Simulation summary

* Tl9BiTe6 (I4/m), (123) surface: r²SCAN+rVV10 surface energy per unit area 0.37 J m-2
* (0001) rhombohedral IrScBiO6 surface (R3, no. 146): r2SCAN (remark: may be polar) surface energy per unit area 0.74 J m-2
* (101) tetragonal CuCaLiGeSe4 surface (I-4, no. 82): r2SCAN (remark: may be polar) surface energy per unit area 0.74 J m-2
* (100) cubic HfMnF6 surface (Fm-3m, no. 225): r2SCAN surface energy per unit area 0.35 J m-2
* (201) orthorhombic RhCo2 surface (Pnma, no. 62): PBEsol surface energy per unit area 2.73 J m-2
* (011) orthorhombic RhFe3Y2Ge4 surface (Ibam, no. 72): r2SCAN surface energy per unit area 1.40 J m-2
* Hf3TaSb4 (R3), (11-20) surface: r2SCAN surface energy per unit area 1.17 J m-2
* (10-11) hexagonal Ti7Hf surface (P-6m2, no. 187): r2SCAN surface energy per unit area 2.14 J m-2
* pyrochlore Lu2Ge2O7 (Fd-3m), (211) surface: r2SCAN surface energy per unit area 2.22 J m-2
* (10-11) ReB2-type MnB2 surface: r2SCAN surface energy per unit area 2.82 J m-2
* (101) orthorhombic Fe2GeO5 surface (Ima2, no. 46): r2SCAN (remark: may be polar) surface energy per unit area 0.92 J m-2
* MgSO4·5H2O (P-1), (011) surface: r²SCAN+rVV10 surface energy per unit area 0.33 J m-2
* (102) orthorhombic CrPbO4 surface, ISPIN = 1: r²SCAN+rVV10 surface energy per unit area 0.50 J m-2
* Mg3B7O13Cl (F-43c), (331) surface: r2SCAN surface energy per unit area 1.28 J m-2
* (013) orthorhombic Be4CaCN2 surface (Amm2, no. 38): r2SCAN (remark: may be polar) surface energy per unit area 1.47 J m-2
* (100) tetragonal Co4Mn2SbAs surface (P4/mmm, no. 123): r2SCAN surface energy per unit area 1.57 J m-2
* (331) cubic CoMgCa4 surface (F-43m, no. 216), ISPIN = 1: PBEsol surface energy per unit area 0.67 J m-2
* MnPd2Zn (Pmma), (100) surface: r2SCAN surface energy per unit area 1.55 J m-2
* Cu2GeSb2S6 (Cm), (130) surface: r²SCAN+rVV10 (remark: may be polar) surface energy per unit area 0.44 J m-2
* (100) tetragonal MoTaO4 surface (I4_1md, no. 109): r2SCAN surface energy per unit area 1.09 J m-2
* (20-1) monoclinic CoSc2Si2 surface (C2/m, no. 12): r2SCAN surface energy per unit area 1.32 J m-2
* (11-20) rhombohedral AlCo8Si4 surface (R-3m, no. 166): PBEsol surface energy per unit area 2.01 J m-2
* (0001) trigonal Mg2CaP2 surface (P-3m1, no. 164): r2SCAN surface energy per unit area 0.77 J m-2
* (001) orthorhombic CoMn3 surface (Cmcm, no. 63): r2SCAN surface energy per unit area 1.98 J m-2